Simulation summary

PET-OMAD-S (machine-learned potential) predicts that orthorhombic BeGeCTe [I212121] (-2.4% uniaxial strain along [100]) has a V/N of 16.5 Å3/atom.